Simulation summary

When O-site H (H_O) in a low-density amorphous InGaZnO₄ model (5.24 g/cm³) (defect charge -1, H bridging Ga and Zn at 1.63 and 1.84 Å respectively, H to nearest O 2.48 Å) is calculated with r2SCAN (remark: a learned potential made the glass; this method's wavenumbers just missed their lab check), the highest harmonic wavenumber of H is 1619 cm-1 and the Bader charge of H is -0.47 e.
We ran r2SCAN on interstitial H in amorphous Ga-Zn oxide (Ga:Zn = 1:2) (charge -1, with H bonded to Zn at 1.64 Å, Zn at 1.96 Å, and 2.79 Å from the nearest O) (remark: a learned potential made the glass; this method's wavenumbers just missed their lab check) and found that its highest harmonic wavenumber of H is 1510 cm-1 and its Bader charge of H is -0.45 e.
We ran r2SCAN on an O vacancy holding one H in amorphous Ga-Zn oxide (Ga:Zn = 1:1) (charge: +1, H–Zn bonds: 1.58 Å and 1.78 Å, nearest O to H: 2.64 Å) (remark: a learned potential made the glass; this method's wavenumbers just missed their lab check) and found that its highest harmonic wavenumber of H is 1705 cm-1 and its Bader charge of H is -0.40 e.
When an O vacancy filled by one H in amorphous In-Ga-Zn oxide, In:Ga:Zn atomic ratio 1:2:1 (defect charge -1, H bridging Zn and In at 1.78 and 1.85 Å respectively, H to nearest O 2.27 Å) is calculated with r2SCAN (remark: a learned potential made the glass; this method's wavenumbers just missed their lab check), the highest harmonic wavenumber of H is 1529 cm-1 and the Bader charge of H is -0.45 e.